Relaxed structures from a DFT study of an O vacancy near the interface of monoclinic ZrO2(001) on amorphous SiO2

They can include metastable forms and reference structures, such as a clean host or a free molecule. Learned potentials proposed many of the starting structures, and made any amorphous part.

A periodic cell (O177Si39Zr50), relaxed in r2SCAN:
266
Lattice="11.5549 0 0 0.1303 11.6515 0 0 0 26.6745" pbc="T T T"
O 0.55 4.098 0.047
O 10.601 1.826 0.097
O 2.9 8.689 0.087
O 8.022 8.886 0.103
O 3.484 11.394 0.059
O 1.183 6.783 0.202
O 6.208 4.174 0.304
O 2.796 2.272 0.489
O 0.596 9.366 0.487
O 7.506 0.256 0.606
O 9.751 5.325 0.55
Zr 5.739 11.465 0.659
O 5.484 7.047 0.774
Zr 3.554 6.804 0.986
Zr 10.086 9.059 0.982
Zr 0.803 2.234 1.236
Zr 7.826 4.507 1.232
Zr 9.195 0.771 1.395
Zr 4.771 3.191 1.388
Zr 2.436 10.164 1.546
Zr 0.147 5.612 1.591
Zr 6.876 8.024 1.671
O 1.211 0.302 1.784
O 8.386 2.697 1.813
O 3.659 4.903 1.767
O 5.927 9.793 1.895
O 10.752 7.407 2.031
O 5.51 1.444 2.368
O 10.205 10.765 2.41
O 7.808 6.195 2.472
O 0.919 3.795 2.556
O 3.32 8.425 2.58
O 8.697 8.711 2.733
O 10.909 1.739 2.758
O 6.352 4.026 2.839
O 1.741 6.307 2.819
O 3.903 11.037 2.78
O 3.547 2.848 3.234
O 10.415 5.147 3.248
O 8.187 0.543 3.283
O 1.25 9.798 3.269
O 5.931 7.625 3.508
Zr 7.209 2.301 3.714
Zr 2.655 4.635 3.732
Zr 9.584 7.017 3.74
Zr 0.352 11.642 3.682
Zr 4.889 9.417 3.769
Zr 4.01 1.048 4.034
Zr 1.796 7.993 4.143
Zr 8.745 10.377 4.105
Zr 10.948 3.372 4.173
Zr 6.379 5.721 4.186
O 1.959 0.763 4.439
O 8.936 3.033 4.543
O 4.372 5.402 4.508
O 6.724 10.087 4.491
O 11.334 7.582 4.606
O 5.903 1.321 5.055
O 1.311 3.657 5.128
O 8.284 5.969 5.146
O 10.628 10.633 5.067
O 3.674 8.309 5.184
O 11.254 1.468 5.374
O 6.671 3.8 5.423
O 2.099 6.113 5.447
O 9.044 8.442 5.408
O 4.428 10.802 5.375
O 3.619 2.077 5.921
O 1.376 9.062 5.932
O 8.349 11.413 5.941
O 10.579 4.427 5.988
O 6.007 6.649 6.083
Zr 1.61 1.74 6.331
Zr 6.342 11.041 6.337
Zr 8.551 4.079 6.398
Zr 3.966 6.397 6.425
Zr 10.949 8.678 6.389
Zr 9.981 0.413 6.738
Zr 5.357 2.762 6.744
Zr 0.779 5.098 6.818
Zr 7.765 7.397 6.823
Zr 3.137 9.724 6.775
O 2.184 11.539 7.093
O 9.074 2.262 7.198
O 4.423 4.57 7.195
O 6.796 9.196 7.152
O 11.433 6.912 7.294
O 6.251 1.059 7.695
O 10.961 10.363 7.682
O 1.655 3.385 7.753
O 8.639 5.7 7.822
O 4.033 8.023 7.81
O 0.113 1.286 8.003
O 4.835 10.594 7.979
O 7.086 3.643 8.05
O 2.477 5.954 8.092
O 9.441 8.247 8.086
O 2.002 9.359 8.537
O 8.871 0.074 8.553
O 4.288 2.439 8.575
O 11.222 4.738 8.674
O 6.707 7.083 8.738
Zr 1.106 11.199 8.942
Zr 7.986 1.889 8.971
Zr 3.351 4.24 9.038
Zr 5.718 8.879 9.005
Zr 10.319 6.571 9.142
Zr 4.738 0.602 9.331
Zr 0.155 2.918 9.424
Zr 9.453 9.915 9.397
Zr 7.159 5.249 9.491
Zr 2.516 7.617 9.502
O 2.733 0.224 9.74
O 7.46 9.591 9.797
O 5.147 4.917 9.937
O 9.719 2.428 9.972
O 0.54 7.154 9.993
O 6.631 0.851 10.309
O 11.333 10.214 10.257
O 2.024 3.202 10.36
O 9.022 5.439 10.489
O 4.446 7.804 10.453
O 0.471 0.994 10.611
O 7.406 3.321 10.604
O 5.193 10.313 10.579
O 2.864 5.641 10.697
O 9.774 7.987 10.802
O 4.346 1.65 11.121
O 2.12 8.954 11.154
O 9.027 11.073 11.184
O 11.334 3.918 11.328
Zr 2.327 1.221 11.605
O 6.755 6.184 11.614
Zr 9.289 3.671 11.689
Zr 4.749 5.971 11.713
Zr 7.121 10.55 11.681
Zr 0.114 8.35 11.779
Zr 10.684 0.008 11.899
Zr 6.171 2.227 11.851
Zr 3.87 9.557 11.964
Zr 1.563 4.644 12.095
O 3.067 11.255 12.437
Zr 8.489 7.101 12.471
O 7.607 8.842 12.461
O 5.027 3.876 12.578
O 1.485 6.965 12.626
O 11.049 9.941 12.768
O 9.694 1.68 12.92
O 2.556 2.924 12.926
O 7.255 0.703 12.962
O 7.657 3.116 13.131
O 4.019 7.808 13.091
O 0.695 0.655 13.217
O 9.458 4.971 13.22
O 5.518 10.619 13.156
O 10.582 7.133 13.255
O 3.309 5.473 13.352
Si 4.016 3.108 13.617
O 4.764 1.593 13.682
Si 8.285 1.743 13.736
O 0.496 4.852 13.727
Si 2.728 6.964 13.657
Si 10.7 5.658 14.033
Si 5.047 0.051 14.308
O 1.582 9.902 14.313
O 8.191 7.019 14.473
Si 0.838 11.381 14.531
O 3.919 3.568 15.118
O 2.277 7.479 15.133
O 3.959 11.063 15.12
O 10.884 11.139 15.128
O 8.205 1.716 15.361
O 6.123 0.293 15.477
O 10.588 5.52 15.648
Si 1.589 8.877 15.59
O 9.027 9.238 15.65
O 1.555 0.396 15.763
Si 8.339 7.765 15.881
O 11.592 8.75 16.006
Si 10.43 9.896 16.082
Si 6.886 1.433 16.314
Si 2.936 11.183 16.346
O 6.004 2.797 16.526
O 6.877 7.905 16.538
Si 4.598 3.632 16.566
O 2.44 9.673 16.737
O 4.708 5.21 16.885
O 9.184 7.025 17.082
Si 10.436 6.008 17.181
O 3.472 0.295 17.595
O 3.518 2.97 17.558
O 10.333 10.453 17.58
O 0.223 6.767 17.685
O 4.651 7.783 17.744
O 7.208 0.806 17.769
Si 6.166 8.383 17.89
Si 4.225 6.238 18.049
O 6.402 9.974 17.961
O 10.225 4.833 18.323
O 2.652 6.161 18.345
Si 3.086 1.666 18.385
O 1.5 1.63 18.644
Si 7.08 11.196 18.781
Si 1.235 6.656 18.936
Si 10.138 10.843 19.122
O 5.045 5.728 19.344
O 6.718 7.766 19.302
O 10.665 0.649 19.377
O 8.535 10.845 19.43
O 3.949 1.716 19.732
O 1.423 8.097 19.651
Si 0.384 1.54 19.817
Si 10.888 4.549 19.809
O 5.986 11.501 19.928
O 11.398 3.036 20.042
O 0.601 5.561 19.955
O 10.949 9.781 20.044
Si 6.216 6.482 20.152
O 7.455 5.489 20.383
Si 0.839 9.26 20.621
Si 4.755 0.727 20.716
O 9.845 4.804 21.023
O 1.121 0.855 21.111
O 3.713 11.458 21.419
Si 2.09 11.143 21.519
O 5.674 1.673 21.646
Si 8.362 4.959 21.611
O 5.55 6.85 21.595
O 7.737 3.519 22.118
O 5.253 4.225 22.052
O 0.554 8.581 22.091
Si 6.222 2.976 22.414
Si 5.085 5.721 22.662
O 8.333 6.096 22.793
O 1.707 10.685 23.071
O 3.585 5.853 23.187
Si 0.752 9.397 23.478
O 6.09 2.51 23.969
O 6.037 5.846 23.969
O 10.878 9.867 24.046
Si 7.454 6.583 24.084
O 7.228 8.167 24.311
O 10.214 0.674 24.392
O 1.708 4.712 24.408
O 11.353 2.968 24.468
O 8.373 10.449 24.543
O 3.562 1.426 24.63
Si 3.225 5.185 24.629
O 1.356 8.446 24.639
O 10.777 5.485 24.815
Si 9.895 10.832 24.864
Si 4.827 2.436 24.957
O 4.141 3.891 25.003
Si 0.334 4.357 25.113
Si 11.199 1.587 25.253
Si 7.37 9.437 25.333
O 8.212 6.022 25.414
O 1.141 1.024 25.692
O 3.461 6.223 25.792
Si 9.773 6.219 25.845
O 6.032 10.225 25.755
Si 2.772 1.068 26.008
O 10.217 7.734 26.063
Si 1.4 8.265 26.241
O 5.262 1.829 26.414
O 10.046 10.835 26.484

A periodic cell (O177Si39Zr50, charge +1, net moment 1 μB), relaxed in r2SCAN:
266
Lattice="11.5549 0 0 0.1303 11.6515 0 0 0 26.6745" pbc="T T T"
O 0.55 4.104 0.05
O 10.615 1.828 0.099
O 2.902 8.692 0.087
O 8.025 8.901 0.102
O 3.487 11.398 0.053
O 1.181 6.778 0.2
O 6.217 4.178 0.298
O 2.785 2.282 0.469
O 9.75 5.34 0.544
O 0.597 9.374 0.492
O 7.511 0.263 0.602
Zr 5.74 11.479 0.683
O 5.494 7.054 0.762
Zr 3.57 6.809 0.994
Zr 10.085 9.066 0.991
Zr 0.808 2.243 1.25
Zr 7.831 4.512 1.234
Zr 9.194 0.781 1.403
Zr 4.78 3.201 1.39
Zr 0.145 5.614 1.6
Zr 2.443 10.172 1.553
Zr 6.881 8.027 1.675
O 1.219 0.311 1.783
O 8.394 2.703 1.815
O 3.668 4.909 1.766
O 5.936 9.798 1.897
O 10.751 7.412 2.025
O 5.514 1.448 2.36
O 10.206 10.768 2.403
O 7.809 6.198 2.473
O 0.919 3.799 2.562
O 3.325 8.428 2.577
O 8.699 8.714 2.734
O 10.911 1.74 2.761
O 6.352 4.026 2.835
O 1.743 6.308 2.818
O 3.915 11.043 2.772
O 3.545 2.848 3.224
O 10.413 5.149 3.246
O 8.187 0.546 3.282
O 1.256 9.802 3.267
O 5.928 7.625 3.502
Zr 7.212 2.305 3.719
Zr 2.656 4.638 3.737
Zr 9.584 7.019 3.745
Zr 0.355 11.644 3.686
Zr 4.892 9.418 3.772
Zr 4.01 1.053 4.037
Zr 1.798 7.994 4.145
Zr 8.746 10.38 4.109
Zr 10.948 3.373 4.181
Zr 6.38 5.722 4.189
O 1.962 0.759 4.44
O 8.938 3.033 4.544
O 4.374 5.398 4.509
O 6.726 10.082 4.493
O 11.336 7.583 4.604
O 5.903 1.323 5.051
O 1.313 3.659 5.129
O 8.285 5.971 5.144
O 10.63 10.636 5.065
O 3.676 8.31 5.183
O 11.258 1.47 5.376
O 6.673 3.801 5.42
O 2.101 6.115 5.446
O 9.047 8.444 5.409
O 4.43 10.803 5.374
O 3.619 2.082 5.917
O 1.376 9.065 5.929
O 8.349 11.415 5.939
O 10.579 4.43 5.987
O 6.008 6.653 6.079
Zr 1.612 1.738 6.335
Zr 6.343 11.04 6.339
Zr 8.552 4.079 6.4
Zr 3.968 6.397 6.426
Zr 10.952 8.677 6.392
Zr 9.982 0.412 6.74
Zr 5.357 2.763 6.744
Zr 0.781 5.098 6.82
Zr 7.766 7.398 6.824
Zr 3.138 9.724 6.776
O 2.188 11.539 7.098
O 9.075 2.26 7.197
O 4.426 4.57 7.197
O 6.8 9.198 7.156
O 11.436 6.912 7.296
O 6.25 1.058 7.694
O 10.961 10.362 7.683
O 1.655 3.382 7.753
O 8.638 5.699 7.819
O 4.032 8.022 7.809
O 0.114 1.281 8.005
O 7.084 3.641 8.046
O 4.835 10.591 7.979
O 2.477 5.951 8.093
O 9.441 8.244 8.09
O 1.998 9.354 8.535
O 8.867 0.069 8.552
O 4.285 2.434 8.573
O 11.221 4.735 8.671
O 6.702 7.08 8.733
Zr 1.105 11.193 8.944
Zr 7.982 1.884 8.966
Zr 3.35 4.236 9.038
Zr 5.716 8.876 9.005
Zr 10.319 6.566 9.141
Zr 4.736 0.598 9.329
Zr 0.155 2.914 9.422
Zr 9.449 9.912 9.397
Zr 7.155 5.247 9.485
Zr 2.511 7.613 9.501
O 2.734 0.212 9.747
O 7.46 9.58 9.804
O 5.143 4.911 9.939
O 9.718 2.421 9.966
O 0.538 7.147 9.999
O 6.629 0.845 10.309
O 11.33 10.205 10.262
O 2.022 3.197 10.36
O 9.017 5.433 10.479
O 4.441 7.799 10.451
O 0.472 0.987 10.615
O 7.402 3.315 10.598
O 5.192 10.309 10.582
O 2.86 5.637 10.701
O 9.772 7.976 10.812
O 4.343 1.646 11.123
O 2.115 8.95 11.155
O 9.027 11.064 11.189
O 11.332 3.918 11.323
Zr 2.328 1.213 11.605
O 6.752 6.183 11.606
Zr 9.284 3.662 11.672
Zr 4.747 5.969 11.709
Zr 7.12 10.541 11.684
Zr 6.169 2.223 11.846
Zr 0.112 8.344 11.783
Zr 10.815 11.65 11.898
Zr 3.865 9.554 11.96
Zr 1.56 4.639 12.091
Zr 8.486 7.093 12.457
O 7.608 8.837 12.472
O 3.063 11.252 12.451
O 5.027 3.871 12.582
O 1.482 6.967 12.639
O 11.059 9.938 12.784
O 9.695 1.671 12.914
O 2.549 2.919 12.923
O 7.251 0.696 12.963
O 7.657 3.11 13.125
O 4.021 7.804 13.089
O 0.686 0.653 13.233
O 9.446 4.972 13.193
O 5.512 10.609 13.163
O 10.577 7.129 13.271
O 3.309 5.467 13.355
Si 4.01 3.102 13.611
O 4.759 1.589 13.685
Si 8.287 1.737 13.724
O 0.491 4.847 13.727
Si 2.734 6.959 13.657
Si 10.686 5.64 14.015
Si 5.044 0.048 14.305
O 1.59 9.903 14.332
O 8.183 6.998 14.472
Si 0.836 11.378 14.541
O 3.897 3.548 15.119
O 2.303 7.475 15.143
O 3.965 11.068 15.144
O 10.892 11.12 15.166
O 8.214 1.713 15.354
O 6.124 0.291 15.475
O 10.53 5.445 15.628
Si 1.606 8.868 15.594
O 9.034 9.215 15.661
O 1.55 0.397 15.78
Si 8.339 7.741 15.872
O 11.61 8.715 16.017
Si 10.445 9.854 16.08
Si 6.891 1.438 16.291
Si 2.93 11.182 16.355
O 6.012 2.802 16.512
Si 4.607 3.631 16.546
O 6.884 7.895 16.543
O 2.438 9.671 16.756
O 4.723 5.211 16.858
Si 10.401 5.943 17.148
O 9.187 7.002 17.081
O 3.446 0.293 17.624
O 3.544 2.979 17.574
O 0.229 6.66 17.624
O 10.357 10.37 17.609
O 4.649 7.785 17.735
O 7.205 0.82 17.76
Si 6.163 8.389 17.878
O 6.381 9.985 17.934
Si 4.257 6.231 18.026
O 10.187 4.792 18.322
O 2.682 6.145 18.339
Si 3.089 1.681 18.384
O 1.499 1.675 18.668
Si 7.055 11.205 18.746
Si 1.23 6.544 18.867
Si 10.094 10.827 19.104
O 5.079 5.726 19.32
O 6.71 7.799 19.304
O 10.695 0.586 19.384
O 8.507 10.853 19.416
O 1.313 8.01 19.617
Si 0.364 1.544 19.798
O 3.914 1.721 19.762
Si 10.85 4.522 19.804
O 0.617 5.473 19.913
O 5.962 11.501 19.906
O 11.314 2.994 20.073
Si 6.22 6.506 20.148
O 10.853 9.76 20.114
O 7.471 5.532 20.396
Si 0.633 9.045 20.602
Si 4.826 0.804 20.708
O 9.86 4.857 21.034
O 1.116 0.846 21.118
O 3.795 11.564 21.541
O 5.784 1.742 21.576
Si 8.378 5.026 21.634
O 5.525 6.873 21.576
Si 2.211 11.355 21.7
O 5.258 4.25 22.044
O 0.589 8.555 22.121
O 7.767 3.592 22.166
Si 6.256 3.032 22.426
Si 5.082 5.747 22.659
O 8.357 6.18 22.791
O 1.737 10.656 23.067
O 3.584 5.875 23.186
Si 0.742 9.389 23.521
O 6.078 2.502 23.949
O 6.056 5.863 23.947
O 10.871 9.903 23.995
Si 7.458 6.625 24.09
O 7.205 8.2 24.314
O 10.219 0.689 24.383
O 1.705 4.729 24.403
O 11.37 2.972 24.468
O 8.372 10.461 24.532
O 3.555 1.426 24.615
Si 3.224 5.197 24.63
O 1.357 8.453 24.654
O 10.777 5.491 24.81
Si 9.885 10.855 24.864
Si 4.821 2.44 24.951
O 4.143 3.898 24.973
Si 0.337 4.367 25.119
Si 11.207 1.593 25.258
Si 7.363 9.463 25.345
O 8.217 6.051 25.407
O 1.146 0.994 25.653
O 3.465 6.23 25.792
Si 9.779 6.237 25.843
O 6.028 10.254 25.757
Si 2.77 1.069 26.006
O 10.23 7.753 26.045
Si 1.4 8.264 26.27
O 5.253 1.839 26.405
O 10.061 10.836 26.47

A periodic cell (O177Si39Zr50, charge +2), relaxed in r2SCAN:
266
Lattice="11.5549 0 0 0.1303 11.6515 0 0 0 26.6745" pbc="T T T"
O 0.616 4.171 0.026
O 10.695 1.862 0.073
O 2.983 8.719 0.117
O 8.071 8.944 0.137
O 6.107 3.825 0.239
O 1.263 6.833 0.187
O 3.574 11.36 0.272
O 0.634 9.386 0.472
O 7.488 0.344 0.552
O 9.693 5.28 0.62
O 2.878 2.298 0.709
O 5.575 6.954 0.742
Zr 5.782 11.318 0.77
Zr 3.626 6.817 0.923
Zr 10.118 9.056 0.984
Zr 7.718 4.456 1.161
Zr 0.797 2.256 1.303
Zr 9.196 0.781 1.366
Zr 4.683 3.263 1.517
Zr 0.164 5.645 1.599
Zr 2.443 10.123 1.647
Zr 6.946 7.944 1.687
O 1.245 0.319 1.814
O 8.406 2.731 1.792
O 3.638 4.981 1.842
O 5.976 9.729 1.919
O 10.774 7.422 2.029
O 5.405 1.406 2.183
O 10.195 10.771 2.393
O 7.807 6.134 2.459
O 0.935 3.804 2.583
O 3.324 8.376 2.608
O 8.718 8.684 2.74
O 10.898 1.748 2.753
O 6.328 4.018 2.808
O 1.67 6.306 2.879
O 3.931 10.962 2.865
O 8.155 0.534 3.225
O 10.457 5.164 3.274
O 1.232 9.789 3.301
O 3.609 2.9 3.377
O 5.956 7.594 3.49
Zr 0.209 -0.001 3.705
Zr 7.245 2.309 3.711
Zr 2.629 4.679 3.814
Zr 9.601 7.002 3.768
Zr 4.902 9.365 3.835
Zr 3.991 1.025 4.065
Zr 8.746 10.371 4.11
Zr 10.953 3.388 4.202
Zr 6.385 5.705 4.216
Zr 1.79 7.977 4.187
O 1.956 0.754 4.451
O 8.937 3.019 4.538
O 4.377 5.422 4.535
O 6.734 10.056 4.501
O 11.331 7.579 4.63
O 5.902 1.323 4.985
O 8.292 5.966 5.149
O 10.625 10.633 5.065
O 1.312 3.655 5.163
O 3.682 8.298 5.216
O 11.255 1.463 5.374
O 6.677 3.795 5.409
O 9.048 8.445 5.423
O 4.449 10.786 5.415
O 2.104 6.112 5.477
O 8.347 11.437 5.905
O 3.624 2.003 5.971
O 10.574 4.419 6
O 1.377 9.049 5.958
O 6.017 6.655 6.089
Zr 1.604 1.723 6.368
Zr 8.546 4.076 6.42
Zr 10.949 8.668 6.422
Zr 6.353 11.026 6.36
Zr 3.979 6.391 6.465
Zr 5.352 2.755 6.746
Zr 9.976 0.407 6.75
Zr 7.774 7.398 6.844
Zr 3.138 9.715 6.815
Zr 0.776 5.087 6.863
O 2.175 11.52 7.111
O 9.072 2.254 7.195
O 4.421 4.552 7.198
O 6.814 9.203 7.175
O 11.438 6.904 7.318
O 6.247 1.052 7.673
O 10.955 10.357 7.69
O 1.657 3.364 7.774
O 8.638 5.691 7.821
O 4.035 8.011 7.836
O 0.107 1.27 8.012
O 7.08 3.634 8.039
O 4.839 10.576 8.006
O 2.479 5.936 8.113
O 9.444 8.233 8.111
O 8.843 0.05 8.539
O 4.307 2.435 8.592
O 1.997 9.344 8.561
O 11.223 4.724 8.683
O 6.705 7.074 8.738
Zr 7.975 1.877 8.97
Zr 5.715 8.867 9.036
Zr 1.098 11.181 8.966
Zr 3.354 4.224 9.064
Zr 10.32 6.558 9.172
Zr 4.727 0.59 9.342
Zr 0.157 2.901 9.443
Zr 9.441 9.908 9.417
Zr 7.154 5.241 9.494
Zr 2.511 7.6 9.536
O 2.727 0.207 9.754
O 7.46 9.557 9.832
O 5.145 4.913 9.941
O 9.715 2.406 9.959
O 0.539 7.128 10.028
O 6.623 0.837 10.302
O 11.323 10.197 10.273
O 2.027 3.188 10.375
O 9.02 5.414 10.47
O 4.446 7.793 10.471
O 0.469 0.979 10.63
O 7.397 3.304 10.588
O 5.192 10.299 10.604
O 2.865 5.63 10.716
O 9.775 7.956 10.839
O 4.337 1.625 11.133
O 2.116 8.932 11.18
O 9.021 11.062 11.192
O 11.331 3.902 11.328
Zr 2.325 1.2 11.627
O 6.762 6.175 11.615
Zr 9.28 3.649 11.668
Zr 4.755 5.957 11.727
Zr 7.118 10.529 11.708
Zr 6.164 2.211 11.846
Zr 0.114 8.323 11.821
Zr 10.811 11.639 11.913
Zr 3.87 9.54 11.988
Zr 1.559 4.629 12.109
Zr 8.49 7.087 12.49
O 7.614 8.833 12.507
O 3.055 11.235 12.464
O 5.023 3.86 12.568
O 1.49 6.948 12.666
O 11.042 9.922 12.796
O 9.694 1.671 12.909
O 2.546 2.907 12.936
O 7.252 0.695 12.962
O 7.652 3.111 13.107
O 4.033 7.779 13.102
O 9.44 4.964 13.179
O 5.512 10.608 13.178
O 0.672 0.615 13.251
O 10.586 7.108 13.304
O 3.315 5.444 13.36
Si 4.011 3.102 13.615
O 4.756 1.587 13.689
Si 8.285 1.744 13.718
O 0.486 4.825 13.741
Si 2.748 6.935 13.677
Si 10.673 5.606 14.032
Si 5.044 0.05 14.32
O 1.586 9.852 14.341
O 8.222 6.978 14.501
Si 0.83 11.329 14.553
O 3.919 3.574 15.112
O 2.334 7.439 15.169
O 3.97 11.061 15.157
O 10.899 11.055 15.202
O 8.212 1.75 15.342
O 6.133 0.309 15.476
O 10.482 5.343 15.633
Si 1.631 8.829 15.616
O 1.543 0.362 15.78
O 9.064 9.17 15.761
Si 8.373 7.69 15.919
O 11.644 8.65 16.068
Si 10.487 9.8 16.143
Si 6.897 1.463 16.286
Si 2.93 11.166 16.364
O 5.99 2.8 16.541
Si 4.583 3.627 16.562
O 6.904 7.831 16.557
O 2.458 9.648 16.765
O 4.716 5.202 16.895
O 9.217 6.928 17.12
Si 10.388 5.819 17.163
O 3.471 2.973 17.534
O 3.414 0.291 17.631
O 0.268 6.466 17.606
O 7.273 0.844 17.735
O 4.665 7.811 17.728
O 10.469 10.324 17.677
Si 6.178 8.431 17.843
O 6.425 10.023 17.811
Si 4.312 6.253 18.052
Si 3.048 1.68 18.382
O 10.144 4.689 18.355
O 2.746 6.147 18.433
O 1.47 1.681 18.731
Si 7.091 11.212 18.68
Si 1.234 6.332 18.869
Si 10.11 10.735 19.164
O 5.204 5.801 19.317
O 6.747 7.935 19.294
O 8.525 10.843 19.382
O 10.868 0.335 19.628
O 3.932 1.739 19.713
O 1.131 7.757 19.734
Si 10.813 4.375 19.828
O 5.998 11.48 19.829
O 0.668 5.207 19.873
Si 0.436 1.46 19.95
O 11.162 2.829 20.137
Si 6.288 6.65 20.157
O 10.658 9.504 20.173
O 7.571 5.736 20.467
Si 4.926 0.856 20.613
Si 0.357 8.725 20.664
O 9.892 4.868 21.075
O 1.299 0.929 21.237
O 5.97 1.933 21.216
O 3.889 0.012 21.577
O 5.551 7.052 21.556
Si 8.42 5.115 21.69
O 5.208 4.441 21.853
O 0.914 8.913 22.101
Si 6.179 3.182 22.202
O 7.711 3.724 22.194
Si 2.492 0.514 22.267
Si 5.05 5.896 22.574
O 8.422 6.202 22.916
O 2.969 1.839 23.078
O 3.539 6.08 23.075
O 1.98 10.982 23.238
O 5.643 2.577 23.612
Si 1.014 9.702 23.56
O 6.008 5.902 23.887
O 11.058 10.011 24
Si 4.106 2.455 24.073
Si 7.422 6.614 24.148
O 1.444 5.275 24.335
O 10.37 0.741 24.407
O 0.092 2.987 24.445
O 7.252 8.199 24.363
Si 3.041 5.387 24.463
O 8.502 10.44 24.527
O 3.588 3.866 24.591
O 1.532 8.628 24.643
O 10.518 5.309 24.844
Si 10.004 10.9 24.861
Si 0.308 4.459 25.107
O 4.131 1.412 25.315
Si 11.376 1.642 25.266
Si 7.448 9.484 25.349
O 8.064 6.013 25.541
O 1.341 1.082 25.741
O 3.555 6.172 25.739
O 6.097 10.254 25.746
Si 9.664 6.159 25.914
O 10.192 7.657 26.078
Si 1.487 8.318 26.246
Si 2.902 1.071 26.299
O 10.111 10.87 26.479
